First-principles data

mBEEF gives monoclinic Al₂Ga₃P₂As₃ [Cm] (remark: doubtful: it includes the strain energy of another functional's geometry) an excess enthalpy over a mechanical mixture of Imm2 Al₅P₂As₃ and Imm2 Ga₅P₂As₃ of 0.517 meV/atom.